DFT results

| Crystal | Space group | Functional | Remark | Mean electron effective mass [m_e] |
|---|---|---|---|---|
| Au1 C4 Cs1 N4 Rb2 | #9 | PBEsol | doubtful: the cell isn't fully relaxed | 2.98 |
| C4 Cu1 N3 | #46 | rVV10 | - | 2.20 |
| Al1 Ga3 In2 P6 | #1 | LDA | - | 0.10 |
| Br1 Cl5 Hg4 I2 | #42 | r²SCAN+D3(BJ) | - | 0.25 |
| Cd1 Fr2 Te2 | #72 | PBEsol | - | 0.19 |
| Y5GaN6 | P2/m | PBEsol | - | 0.18 |
| In6P5As | P-4m2 | PBEsol | - | 0.03 |
| NaSr2LaS4 | P2/m | MS0 | - | 0.54 |
| Li1 N1 O1 Ti1 | #187 | r²SCAN | doubtful | 0.70 |
| Br6 Pb2 Sn1 | #166 | mTASK | - | 0.67 |
| ordered SrTe0.25Se0.75 | #123 | PBEsol | doubtful | 0.34 |
| AgCdScSe3 | Cm | r²SCAN | - | 0.30 |
| Ba2ZrPdO6 | Fm-3m | HLE17 | doubtful | 0.37 |
| Mg1 O8 Si2 Zn3 | #8 | PBEsol | - | 0.30 |
| S3 Se1 Ti1 Zr1 | #8 | HSE06+D3(BJ) | - | 0.54 |
| Ge3Se5O | P1 | r²SCAN | - | 0.63 |